Simulation summary

Q: What does r²SCAN give for ZrTi2AuC (P4/mmm, no. 123)?
A: The unscreened plasma energy of the conduction electrons is 2.75 eV, the minimum Drude plasma frequency over polarization directions is 2.66 eV, the lowest plasmon energy ħω_pl is 14.36 eV, the fraction of incident sunlight absorbed by an opaque specimen is 50 %, the fraction of daylight transmitted by a 10-nm-thick film is 21 % and the width of the photon-energy range with hyperbolic dispersion is 0.00 eV.

Q: What does r²SCAN give for Ti3Pd12Zn (P4/mmm, no. 123)?
A: The unscreened plasma energy of the conduction electrons is 3.03 eV, the minimum Drude plasma frequency over polarization directions is 2.19 eV, the lowest plasmon energy ħω_pl is 9.08 eV, the localized surface plasmon resonance quality factor −ε1/ε2 at 633 nm is 0.12, the fraction of incident sunlight absorbed by an opaque specimen is 38 % and the fraction of daylight transmitted by a 10-nm-thick film is 13 %.

Q: What does r²SCAN give for YZr7 (Fm-3m, no. 225)?
A: The unscreened plasma energy of the conduction electrons is 5.57 eV, the lowest plasmon energy ħω_pl is 7.94 eV, the localized surface plasmon resonance quality factor −ε1/ε2 at 633 nm is 0.30, the fraction of incident sunlight absorbed by an opaque specimen is 36 %, the fraction of daylight transmitted by a 10-nm-thick film is 26 % and the average imaginary part of the interband relative permittivity (800–2500 nm) is 34.

Q: What does r²SCAN give for ScRuPdIn (F-43m, no. 216)?
A: The unscreened plasma energy of the conduction electrons is 3.18 eV, the lowest plasmon energy ħω_pl is 12.90 eV, the fraction of incident sunlight absorbed by an opaque specimen is 45 %, the fraction of daylight transmitted by a 10-nm-thick film is 28 % and the average imaginary part of the interband relative permittivity (800–2500 nm) is 43.